Simulation summary

At the r²SCAN level, an O atom (bonded to 2 In and 2 Zn; 3.79 Å from the defect) at an O vacancy (charge +2; the missing O was bonded to 1 In and 2 Zn; nearest metals In at 2.2 Å, Zn at 2.4 Å, Zn at 2.5 Å, Ga at 2.7 Å and Ga at 2.8 Å) in glassy InGaZnO4 (remark: not checked against measurements; a learned potential made the glass; without the cell's charged background, about 0.2 eV higher per unit of positive charge; with the core hole its sign may differ) shows an initial-state O 1s core-level binding energy shift relative to the O average in the defect-free film of -0.44 eV and an initial-state O 1s core-level shift (CLS) from the same atom's binding energy in the pristine structure of -0.16 eV.